First-principles data

Within rev-vdW-DF2, the band of the symmetric Si-C stretch of CH3 bonded to Si (mixed with the symmetric Si-O stretch of O bonded to two Si; one mode per cell) at the reacting site before the step O-SiMe3* + SiH2Cl2 → O-SiH2Cl* + SiMe3Cl (earlier: SiMe3(NMe2) binds at O-H and loses NMe2 as HNMe2) on α-cristobalite SiO₂(101) with a single-silanol density of 4.9 nm⁻² (1.6 nm² cell) (remark: not checked against measurements; less sure, as it couples to atoms that were held) is found to have an out-of-plane IR intensity per cell of 5.1 km/mol.